OFR2 predicts that KLi2Ag2NBr2 (R-3m, #166) (remark: doubtful: it includes the strain energy of another functional's geometry) has a formation energy of -0.57 eV per atom.
rev-vdW-DF2 predicts that Sc2SiGeS6 (R3, #146) (remark: doubtful: it includes the strain energy of another functional's geometry) has a formation energy of -1.27 eV per atom.
DFT-LDA predicts that HfGeTe (P4/nmm, #129) has a formation energy of -0.76 eV per atom.
GGA-PBEsol gives W3Co (Pm-3n) a formation energy of 0.13 eV per atom.
r²SCAN gives In3AlPNSb2 (Pm, #6) a formation energy of -0.20 eV per atom.
SCAN gives TiW2NbSi4 (Pmm2) (remark: doubtful: it includes the strain energy of another functional's geometry) a formation energy of -0.18 eV per atom.
PET-OMat-S (machine-learned potential) gives Sr4GeSeI2 (P2/m, #10) a formation energy of -1.42 eV per atom.
r2SCAN+rVV10 predicts that Pb3Sn2SeTe4 (I4mm, #107) has a formation energy of -0.43 eV per atom.
r2SCAN+rVV10 predicts that HgSbP (P3m1, #156) has a formation energy of 0.14 eV per atom.
MS2 gives Mo3Rh2Pt (P3m1) a formation energy of -0.01 eV per atom.
r²SCAN predicts that CaNbP2 (R-3m) has a formation energy of -1.09 eV per atom.
GGA-PBEsol predicts that W2Rh (Fd-3m) has a formation energy of 0.40 eV per atom.
MS-PBEl predicts that LaAuGa2 (R-3m, #166) has a formation energy of -0.74 eV per atom.
HSE gives Pd2Si (P-62m) a formation energy of -0.87 eV per atom. As measured, it has a formation enthalpy of -240 kJ/mol (298 K).
r2SCAN+D3(BJ) predicts that ordered In2Se1.5S1.5 (Cm, #8) has a formation energy of -0.74 eV per atom.
rev-vdW-DF2 predicts that Lu2C3N6 (R-3c, #167) has a formation energy of -0.90 eV per atom.
r²SCAN predicts that HfSn2S5Se (Cm, #8) (remark: doubtful: it includes the strain energy of another functional's geometry) has a formation energy of -0.88 eV per atom.
GGA-PBEsol predicts that Ga3ScO6 (R-3, #148) has a formation energy of -2.22 eV per atom.
r2SCAN+D3(BJ)-ATM predicts that Sr6Ag3AlSn2 (C2, #5) has a formation energy of -0.40 eV per atom.
optPBE-vdW predicts that TiHf2NbC4 (Pmm2, #25) has a formation energy of -0.94 eV per atom.
r²SCAN gives CaTlInCl4 (Cm) a formation energy of -1.78 eV per atom.
RPA@r2SCAN predicts that B4N2AsP (Pm, #6) has a formation energy of -0.18 eV per atom.
r²SCAN predicts that Nb6PtGa (Pm-3, #200) has a formation energy of -0.36 eV per atom.
PET-MAD-S 1.6+D3(BJ) (machine-learned potential) predicts that CsK2Br3 (P-3m1, #164) has a formation energy of -2.17 eV per atom.